According to r2SCAN, Sc4Ni6SiGe [P-3m1] has a mass per unit volume of 6.309 g/cc, an average nearest-neighbour interatomic distance of 2.526 Å, a unit cell dimension a of 4.983 Å, a lattice constant c of 7.745 Å, an avg. distance from Si to its 6 NNs of 2.389 Å and an avg. distance from Ge to its 6 NNs of 2.457 Å.

According to rev-vdW-DF2, Al-site Sn (Sn_Al) in ScAgZnAl [F-43m, #216] (1 in every 8 substituted) has a density of states within about 0.4 eV of the Fermi energy of 0.351 states/eV per atom.

According to PBEsol, Sc substituting for Ba in Ba2LaNbO6 [C2/m] (1 in 6) (remark: doubtful) has a substitution energy of 1.24 eV.

At the N12 level, the (11-20) surface of KPtF6 [R-3] (7.4 Å film) shows a work function of 8.56 eV.

According to optB88-vdW, HfV2H4 [I41/a, #88] has a density of states within about 0.4 eV of the Fermi energy of 0.506 states/eV per atom.

According to vdW-DF2, MgZn2S2Se [Imm2] has an effective mass of electrons of 0.17 m0.

At the PBEsol level, a neutral Sn vacancy (V_Sn) (next to 3 Se and 3 Sn) in Sn5Se4 [P21/c, #14] (Sn-rich limit, 36-atom supercell) shows a defect formation enthalpy ΔH_f of 0.98 eV.

According to SevenNet-0+D3(BJ) (machine-learned potential), SiSbSe3 [R-3, #148] has a volume per atom of 25.1 Å³ per atom.

According to PBEsol, MgCd2HgTe4 [P3m1, #156] has a direction-averaged hole mass m_h (harmonic mean) of 0.122 m0, a shear modulus (VRH average) of 12.90 GPa, a Hill Young's modulus E_H of 34.92 GPa, an elastic stiffness c11 of 58.83 GPa and an elastic stiffness c12 of 33.72 GPa.

At the LDA (VWN) level, NaLiAg4Cl6 [Cmmm, #65] shows a direction-averaged hole mass m_h (harmonic mean) of 0.675 m0.

According to PBEsol, a neutral N vacancy (V_N) in Sr2IrN2 [I4/mmm, #139] (simulation box of 25 atoms) has a density of states within about 0.4 eV of the Fermi energy of 0.696 states/eV per atom.

According to r2SCAN, Sr5Nb2V2O15 [P3m1, #156] has a heat of formation of -3.13 eV per atom.

At the HSE06 level, the (100) face of Sr2NiO3Cl [P4/nmm, #129] (film 9.5 angstroms in thickness) shows a magnetic moment per atom of 0.14 μB/atom.

At the r2SCAN+rVV10 level, Pt-site Pd (Pd_Pt) in CoPt3Se8 [R-3m, #166] (8.33% Pd doping) shows a density of states within about 0.4 eV of the Fermi energy of 0.349 states/eV per atom.

According to PET-OMat-S (machine-learned potential), the (010) face of Mg2Ag3In [Cmmm, #65] (film 20.8 angstroms in thickness) has a surface formation energy of 0.56 J m-2.

At the optB86b-vdW level, the (110) face of Sc2PdCuAl4 [Amm2, #38] (film 8.8 angstroms in thickness) (remark: doubtful: it includes the strain energy of another functional's geometry) shows a surface formation energy of 2.00 J m-2.

At the PBEsol level, substitutional Si (Si_Au) in face-centered cubic Au (1 in every 27 substituted) shows a density of states within about 0.4 eV of the Fermi energy of 0.322 states/eV per atom.

According to HSE06, a (11-20) thin film of RbCrVCl6 (about 9 Å thick, with iodine in place of the outermost chlorine) has a magnetic moment per atom of 0.67 μB/atom.

According to HSE06, a neutral native Te interstitial (Te_i) in TiMoSTe3 [P3m1, #156] (simulation box of 54 atoms) has a theoretical largest energy gap near the Fermi level of 0.386 eV and a theoretical energy gap between occupied and unoccupied states of 0.386 eV.

At the HSE06 level, As-site Si (Si_As) (next to 1 As) in InAlAs2 [Amm2, #38] (1 in every 18 substituted) shows a density of states within about 0.4 eV of the Fermi energy of 0.260 states/eV per atom.

At the MACE-MPA-0+D3(BJ) (machine-learned potential) level, a neutral Ag vacancy (V_Ag) in AgAuS2 [P21/c, #14] (32-atom supercell, elemental reference states) shows a defect formation enthalpy ΔH_f of 0.90 eV.

According to r2SCAN, Ce2U2B3C5 [Pmm2, #25] has an avg. distance from Ce to its 11 NNs of 2.638 Å.

At the LDA level, a sheet of Sb6S4Te5 [C2/m] (1 layer) shows an ionisation energy of 5.41 eV.

At the r2SCAN level, Pd substituting for Cu in Cu2ZnGeTe4 [I-42m] (1 in 10) shows a substitution energy of 0.31 eV.